As on Cd's site in Mg3CdTe4 (P-43m) (an ordered alloy) was studied in r²SCAN+rVV10 with HSE06 band edges (remark: such peaks were too low in GaN), where its peak photon energy emitted if hole capture by the 0 charge state is radiative equals 0.82 eV.